1. bare Ru(0001) surface, H2O adsorbed on a full inhibitor layer of trimethylamine (bound by NMe3 → C3H8N* + ½ H2; 3.2 per nm²), surface cell area 1.57 nm²: RPBE//r²SCAN+rVV10 (remark: r2SCAN+rVV10 missed its lab check on layers' densities and losses; includes a rearrangement of the surface) molecular adsorption energy (negative if bound) -0.04 eV
2. bare Pt(111) surface, MoO2Cl2 adsorbed on a full inhibitor layer of pyridine (bound by pyridine → C5H4N* + ½ H2; 4.2 per nm²), less one molecule per cell,, surface cell area 1.67 nm²: r²SCAN+rVV10 (remark: not checked against measurements) molecular adsorption energy (negative if bound) -1.69 eV
3. bare W(110) surface, tetrakis(dimethylamido)hafnium adsorbed on a full inhibitor layer of phenylphosphonic acid (bound by PhPO3H2 → PC6H6O3* + ½ H2; 2.0 per nm²), less one molecule per cell,, surface cell area 1.48 nm²: r²SCAN+rVV10 (remark: not checked against measurements) molecular adsorption energy (negative if bound) -2.60 eV
4. H-covered Co(0001) (1 ML, fcc sites), tricarbonyl(trimethylenemethane)ruthenium adsorbed, surface cell area 0.84 nm²: rev-vdW-DF2//r²SCAN+rVV10 (remark: not checked against measurements) molecular adsorption energy (negative if bound) -0.41 eV
5. pristine TiN(100), tricarbonyl(trimethylenemethane)ruthenium adsorbed on a full inhibitor layer of (dimethylamino)dimethyl(octyl)silane (bound by SiMe2(nOct)(NMe2) → SiC12H28N* + ½ H2; 1.1 per nm²), surface cell area 1.78 nm²: r²SCAN+rVV10 (remark: not checked against measurements) molecular adsorption energy (negative if bound) -0.58 eV
6. amorphous SiO₂ with 4.1 OH per 100 Å² of surface, hydridodimethylaluminium adsorbed on a full inhibitor layer of (dimethylamino)trimethylsilane (bound by SiMe3(NMe2) + H* → SiC3H9* + C2H7N; 2.8 per nm²), less one molecule per cell,, surface cell area 1.45 nm²: HSE06-D3(BJ)//r²SCAN+rVV10 (remark: not checked against measurements; one patch of a glass that a learned potential made; the slab has a lower form) molecular adsorption energy (negative if bound) -0.98 eV
7. bare Cu(111), tris(dimethylamino)silane adsorbed on a full inhibitor layer of butanethiol (bound by BuSH → C4H9S* + ½ H2; 6.1 per nm²), 1.48 nm² cell: r²SCAN+rVV10 (remark: not checked against measurements) molecular adsorption energy (negative if bound) -0.43 eV
8. amorphous WO3 with 4.1 OH per nm² (a model of tungsten's native oxide), MoCl5 adsorbed on a full inhibitor layer of acetic acid (bound by AcOH + OH* → C2H3O2* + H2O; 3.4 per nm²), 1.46 nm² cell: HSE06-D3(BJ)//r²SCAN+rVV10 (remark: not checked against measurements; one patch of a glass that a learned potential made) molecular adsorption energy (negative if bound) -1.31 eV